According to r2SCAN on HSE06 geometries, the Al_Si–B_Si complex in Si (charge -1, spin 1/2, about C3v symmetry, nucleus: Si with 1 B at 2.04 Å and 3 Si at 2.39 to 2.40 Å, 2.04 Å from the atom with the most spin, mean of 3 alike) (remark: probably depends on the cell's size; rough, as it's sensitive to the k-mesh; the isotropic part lacks core polarization) has an isotropic part of the ²⁹Si hyperfine tensor of 8.08 MHz and an axial component b of the ²⁹Si hyperfine tensor (A∥ = a + 2b) of -1.52 MHz.